## tetragonal BCuHg2Se4 [#82]
r2SCAN+rVV10 results
contribution of {001} to the surface area of the equilibrium crystal shape (ECS): 0.0 %

## tetragonal scandium aluminum oxide (Sc4Al2O) [#139]
DFT (r2SCAN) results
contribution of {001} to the surface area of the equilibrium crystal shape (ECS): 34.9 %

## tetragonal lithium zinc gallium selenide (LiZn2GaSe4) [#121]
r2SCAN+rVV10 results
contribution of {001} to the surface area of the equilibrium crystal shape (ECS): 2 %

## tetragonal CuInO3SSr2 [#129]
DFT (r2SCAN) results
contribution of {001} to the surface area of the equilibrium crystal shape (ECS): 10.2 %

## Hg4Te2SeS [I-42m]
r2SCAN+rVV10 results
contribution of {001} to the surface area of the equilibrium crystal shape (ECS): 11.3 %

## HfAg [P4/nmm]
DFT (r2SCAN) results
contribution of {001} to the surface area of the equilibrium crystal shape (ECS): 20.1 %

## tetragonal mercury tin arsenide (HgSnAs2) [#122]
r2SCAN+rVV10 results
contribution of {001} to the surface area of the equilibrium crystal shape (ECS): 1.8 %

## tetragonal indium bismuth arsenide (In2BiAs) [#115]
r2SCAN+rVV10 results
contribution of {001} to the surface area of the equilibrium crystal shape (ECS): 0.8 %

## chalcopyrite AISe
r2SCAN+rVV10 results
contribution of {001} to the surface area of the equilibrium crystal shape (ECS): 0.0 %

## tetragonal aluminum bismuth antimonide (Al2BiSb) [#122]
r2SCAN+rVV10 results
contribution of {001} to the surface area of the equilibrium crystal shape (ECS): 0.0 %

## stannite Ag2CdS4Sn
r2SCAN+rVV10 results
contribution of {001} to the surface area of the equilibrium crystal shape (ECS): 29.3 %

## HgZnPb2Sb4 [I-4]
r2SCAN+rVV10 results
remark: with most of the surface rearranged
contribution of {001} to the surface area of the equilibrium crystal shape (ECS): 0.0 %

## tetragonal La5PTe4 [#139]
r2SCAN+rVV10 results
contribution of {001} to the surface area of the equilibrium crystal shape (ECS): 38.9 %

## Co2O(AsO4) [I41/amd]
DFT (r2SCAN) results
contribution of {001} to the surface area of the equilibrium crystal shape (ECS): 22.7 %

## tetragonal LaCu2Sn2 intermetallic [#129]
DFT (r2SCAN) results
contribution of {001} to the surface area of the equilibrium crystal shape (ECS): 2.4 %

## orthorhombic La4Pd3Cu intermetallic [#25], face: (0 0 1)
DFT (r2SCAN) results
contribution of {001} to the surface area of the equilibrium crystal shape (ECS): 27 %